DFT-r2SCAN run on monoclinic Nd2NiPtO6 (space group #14) finished: formation enthalpy = -2.3 eV/atom
DFT-PBEsol run on tetragonal LaTh3Cr8Si8 (space group #123) finished: formation enthalpy = -0.5 eV/atom
r²SCAN+rVV10 run on Bi2Se3 (space group P21/c) finished: formation enthalpy = -0.4 eV/atom [lab value: Bi2Se3 (R-3m): formation enthalpy -140.2 kJ/mol]
r²SCAN+U run on cubic Lu3GaO6 (space group #206) finished: formation enthalpy = -3.4 eV/atom
DFT-r2SCAN run on triclinic LiV2C21S4 (space group #1) finished: formation enthalpy = -0.3 eV/atom
r²SCAN+rVV10 run on Ge2Si3Se5 (space group P21) finished: formation enthalpy = -0.3 eV/atom
r²SCAN+rVV10 run on hexagonal CaSn2 (space group #186) finished: formation enthalpy = -0.5 eV/atom
r²SCAN+rVV10 run on tetragonal BiGaTiS5 (space group #99) finished: formation enthalpy = -0.7 eV/atom